the reaction CHC(O)O* → CO2* + CH* on Ru(10-11) by rev-vdW-DF2 (remark: this method missed its lab check) → activation barrier from the adsorbed reactant 0.58 eV